Crystal, Symmetry, Case, Method, Remark, Median energy of the optical transitions [eV]
GeSe2, I-42d, -, GW (G0W0@r2SCAN), -, 6.033
SnGeO4, No. 65, -, DFT (r2SCAN), -, 10.22
SrCaTi2O6, No. 123, 2 + 2 superlattice, SOGGA, -, 5.613
rutile titanium dioxide, -, -, DFT (PBEsol), -, 4.666
BaPbTi2O6, No. 99, 1 + 1 superlattice, MS2, doubtful, 5.775
K2TaNbO6, No. 160, 2 + 2 superlattice, DFT (PBEsol), -, 5.626
Tl2Ag2SeS, No. 11, 2 + 2 superlattice, DFT (PBEsol), -, 2.325
Rb2CuAuC4, No. 123, 1 + 1 superlattice, N12-SX, -, 6.112
RbO, No. 64, -, PBE0, -, 13.74
lanthanum sulfide, No. 11, -, DFT (r2SCAN), -, 5.802
potassium tantalate, No. 221, -, WC, -, 6.170
TlAgSe, No. 129, -, hybrid DFT (HSE06), -, 3.828
potassium niobate, No. 99, -, r2SCAN+rVV10, -, 6.052
zinc-blende BP, F-43m, -, HSE06+BSE, -, 6.157
gallium vanadate, No. 82, -, hybrid DFT (HSE06), -, 8.704
TiGeO4, No. 113, 2 + 2 superlattice, DFT (r2SCAN), -, 7.008
Ga4Se4TeS, Imm2, 1 + 1 superlattice, B3LYP, -, 6.436
LaGaTeSe, No. 6, 4 + 4 superlattice, DFT (r2SCAN), -, 3.667
ScGaInAlN4, Pm, 1 + 1 superlattice, DFT (r2SCAN), -, 6.765
Mg3ZnSe2S2, No. 35, 1 + 1 superlattice, DFT (PBEsol), -, 6.111
ZnCdC2N4, No. 166, 1 + 1 superlattice, HSE03, -, 8.129
Ga2VPO8, No. 81, 2 + 2 superlattice, MS0, -, 8.761
tetragonal lead titanate, -, -, HSE06+BSE, -, 6.364
Sc2AlGaN4, No. 6, 3 + 3 superlattice, DFT (PBEsol), -, 6.122
Cu2GeSSe2, No. 36, -, DFT (PBEsol), -, 2.252
K6OSeS, P3m1, 1 + 1 superlattice, DFT (r2SCAN), -, 6.316
RbCuC2, No. 131, -, mBJ, -, 5.508
BaCdBiH, P4/nmm, -, DFT (r2SCAN), -, 3.008
lead(IV) sulfide, No. 58, -, DFT (r2SCAN), -, 4.077
Cu2ScAlO4, No. 166, 1 + 1 superlattice, TASK, -, 6.675
ScAlN2, No. 26, -, hybrid DFT (HSE06), -, 7.714
RbCN, No. 160, -, hybrid DFT (HSE06), -, 12.19